Calculated properties

With DFT (PBEsol), we obtain for a bismuth-for-zinc substitution in Li<sub>3</sub>Zn [Fm-3m] (1/8 substitution) a near-Fermi-level density of states (DOS, window half-width ≈ 0.4 eV) of 0.401 states/eV per atom.
Calculations on a zinc-for-gallium substitution (next to 3 N) in Ga<sub>6</sub>N<sub>3</sub>AsP<sub>2</sub> [P31m] (x_Zn = 16.7%) with DFT-LDA (remark: doubtful) yield a near-Fermi-level density of states (DOS, window half-width ≈ 0.4 eV) of 0.118 states/eV per atom.
Calculations on a neutral O vacancy (site 2 of 6) in CaMn2Si4O12 [C2] (38-atom cell) with DFT (PBEsol) yield a near-Fermi-level density of states (DOS, window half-width ≈ 0.4 eV) of 0.066 states/eV per atom, an electron spin polarization in an energy window around E<sub>F</sub> of 99.95 %, a total spin magnetic moment of the cell of 16 μB and a highest spin magnetic moment among all atomic sites of 3.142 μB.
With r2SCAN meta-GGA, we obtain for MgZr3Si4 [Imm2] a near-Fermi-level density of states (DOS, window half-width ≈ 0.4 eV) of 0.335 states/eV per atom.
With DFT (PBEsol), we obtain for half-Heusler NbCoSb [F-43m] a near-Fermi-level density of states (DOS, window half-width ≈ 0.4 eV) of 1.318 states/eV per atom.
Calculations on a neutral vacant manganese site in manganese diboride (MnB<sub>2</sub>) [P6/mmm] (calculated in a cell of 24 atoms) with DFT (PBEsol) yield a near-Fermi-level density of states (DOS, window half-width ≈ 0.4 eV) of 0.322 states/eV per atom, an electron spin polarization in an energy window around E<sub>F</sub> of 18.94 %, a total spin magnetic moment of the cell of 3.813 μB and a highest spin magnetic moment among all atomic sites of 2.244 μB.
Calculations on Sn substituting for Sb in InGaAsSb [R3m] (1 in 7) with DFT (PBEsol) yield a near-Fermi-level density of states (DOS, window half-width ≈ 0.4 eV) of 0.177 states/eV per atom.
Calculations on a neutral vacant magnesium site in MgB<sub>2</sub>Si<sub>2</sub> [P2<sub>1</sub>/c] (calculated in a cell of 30 atoms) with r2SCAN meta-GGA yield a near-Fermi-level density of states (DOS, window half-width ≈ 0.4 eV) of 0.256 states/eV per atom.